coincidence interface of Ir(111) with N-terminated TiN(111), matched at 16:13 surface cells, rotated by 13.9°, TiN strained by 0.8% and 0.8% by r²SCAN (remark: an idealized interface) => lowest formation energy of an interfacial Ir vacancy (against bulk Ir) 0.70 eV, lowest formation energy of an interfacial Ir interstitial (against bulk Ir) 0.1 eV